Calculated properties

According to HSE06 on r²SCAN geometries, an In atom (bonded to 5 O; 2.62 Å from the defect) at interstitial H (charge -1; as a hydroxyl; nearest metals Ga at 2.5 Å, Zn at 2.5 Å, In at 2.6 Å, In at 2.6 Å and Zn at 3.3 Å) in a-InGaZnO<sub>4</sub> cooled at a rate of 3 × 10¹² K/s (remark: such values missed their lab check, which had only other elements; a learned potential made the glass; it may ionize in a larger cell; metals trap two of the electrons, and in HSE06 such forms are almost never as stable as charge +1) has a quadrupole coupling constant C_Q of ¹¹⁵In of -259 MHz.

According to r2SCAN, an In atom (neighbours O at 2.08, 2.09, 2.14, 2.18 and 2.20 Å; nearest metal In at 3.16 Å; 2.32 Å from the defect) at an O vacancy (charge +2; the missing O was bonded to 4 In; nearest metals In at 2.3 Å, In at 2.5 Å, In at 2.5 Å, In at 2.6 Å and In at 3.1 Å) in amorphous In2O3 (remark: such values missed their lab check, which had only other elements; a learned potential made the glass) has a quadrupole coupling constant C_Q of ¹¹⁵In of -201 MHz and an asymmetry parameter η of the electric field gradient tensor of 0.60.

According to HSE06 on r²SCAN geometries, an In atom (bonded to 4 O at 1.99 to 2.17 Å) in amorphous indium gallium zinc oxide with an atomic ratio of In:Ga:Zn = 3:1:2 (defect-free, quenched sample 4) (remark: such values missed their lab check, which had only other elements; a learned potential made the glass) has a quadrupole coupling constant C_Q of ¹¹⁵In of -384 MHz.

According to r²SCAN with semicore states, an In atom (bonded to 6 O at 2.07 to 2.27 Å) in amorphous InZnO_x (In/Zn = 2/1) (defect-free, quenched sample 1) (remark: such values missed their lab check, which had only other elements; a learned potential made the glass) has a quadrupole coupling constant C_Q of ¹¹⁵In of 122 MHz.

According to HSE06 on r²SCAN geometries, an In atom (bonded to 5 O; 3.51 Å from the defect) at interstitial H (charge -1; as H on metal; nearest metals In at 2.0 Å, In at 2.0 Å, In at 2.5 Å, In at 3.0 Å and Zn at 3.1 Å) in amorphous indium gallium zinc oxide with an atomic ratio of In:Ga:Zn = 10:1:1 (remark: such values missed their lab check, which had only other elements; a learned potential made the glass; usually not the lowest form at this charge) has a quadrupole coupling constant C_Q of ¹¹⁵In of 86 MHz.

At the r2SCAN level, an In atom (neighbours O at 2.20, 2.23, 2.23, 2.25, 2.30 and 2.44 Å; H at 1.88 Å; nearest metal Zn at 3.08 Å; 1.88 Å from the defect) at interstitial H (charge -1; as H on metal; nearest metals In at 1.9 Å, In at 1.9 Å, In at 2.5 Å, In at 2.8 Å and Zn at 3.3 Å) in amorphous indium gallium zinc oxide with an atomic ratio of In:Ga:Zn = 5:1:3 (remark: such values missed their lab check, which had only other elements; a learned potential made the glass; usually not the lowest form at this charge) shows a quadrupole coupling constant C_Q of ¹¹⁵In of -157 MHz and an asymmetry parameter η of the electric field gradient tensor of 0.44.

According to HSE06 on r²SCAN geometries, an In atom (bonded to 5 O; 2.60 Å from the defect) at interstitial H (charge -1; as H on metal; nearest metals Zn at 1.5 Å, Ga at 2.1 Å, In at 2.6 Å, In at 3.2 Å and Ga at 3.5 Å) in amorphous indium gallium zinc oxide with an atomic ratio of In:Ga:Zn = 2:1:1 (remark: such values missed their lab check, which had only other elements; a learned potential made the glass; usually not the lowest form at this charge) has a quadrupole coupling constant C_Q of ¹¹⁵In of -243 MHz.

At the LAK on r²SCAN geometries level, an In atom (neighbours O at 2.12, 2.30, 2.30, 2.35 and 2.35 Å; H at 1.74 Å; nearest metal In at 3.01 Å; 1.74 Å from the defect) at interstitial H (charge -1; as H on metal; nearest metals In at 1.7 Å, In at 2.1 Å, In at 3.1 Å, In at 3.5 Å and Ga at 4.0 Å) in amorphous indium gallium zinc oxide with an atomic ratio of In:Ga:Zn = 3:1:1 (remark: such values missed their lab check, which had only other elements; a learned potential made the glass; usually not the lowest form at this charge; includes a lasting rearrangement of the glass) shows a quadrupole coupling constant C_Q of ¹¹⁵In of -428 MHz and an asymmetry parameter η of the electric field gradient tensor of 0.29.

According to HSE06 on r²SCAN geometries, an In atom (bonded to 5 O; 3.94 Å from the defect) at interstitial H (charge -1; as a hydroxyl; nearest metals Zn at 2.5 Å, In at 2.7 Å, Zn at 2.7 Å, In at 3.0 Å and Ga at 3.1 Å) in amorphous indium gallium zinc oxide with an atomic ratio of In:Ga:Zn = 2:2:1 (remark: such values missed their lab check, which had only other elements; a learned potential made the glass; metals trap two of the electrons, and in HSE06 such forms are almost never as stable as charge +1; the sign means little, as η is near 1) has a quadrupole coupling constant C_Q of ¹¹⁵In of 222 MHz.

At the r2SCAN level, an In atom (bonded to 5 O; to 6 O without the defect; 3.22 Å from the defect) at interstitial H (charge -1; as H on metal; nearest metals In at 1.8 Å, In at 1.9 Å, Ga at 3.1 Å, In at 3.2 Å and In at 3.4 Å) in amorphous InGaO_x (In/Ga = 3/1) (remark: such values missed their lab check, which had only other elements; a learned potential made the glass; usually not the lowest form at this charge; includes a lasting rearrangement of the glass; the sign means little, as η is near 1) shows a quadrupole coupling constant C_Q of ¹¹⁵In of -167 MHz and an asymmetry parameter η of the electric field gradient tensor of 0.99.

According to LAK on r²SCAN geometries, an In atom (bonded to 5 O and 1 H; to 5 O without the defect; 1.80 Å from the defect) at interstitial H (charge -1; as H on metal; nearest metals Ga at 1.6 Å, In at 1.8 Å, Ga at 3.3 Å, In at 3.3 Å and In at 3.5 Å) in amorphous InGaO_x (In/Ga = 1/1) (remark: such values missed their lab check, which had only other elements; a learned potential made the glass; usually not the lowest form at this charge; includes a lasting rearrangement of the glass) has a quadrupole coupling constant C_Q of ¹¹⁵In of 171 MHz.

According to LAK on r²SCAN geometries, an In atom (bonded to 6 O; 3.54 Å from the defect) at interstitial H (charge +1; as a hydroxyl; nearest metals In at 2.4 Å, In at 2.8 Å, In at 2.8 Å, In at 2.9 Å and Ga at 3.0 Å) in amorphous In-Ga-Zn oxide (In:Ga:Zn = 4:1:1) (remark: such values missed their lab check, which had only other elements; a learned potential made the glass) has a quadrupole coupling constant C_Q of ¹¹⁵In of 223 MHz.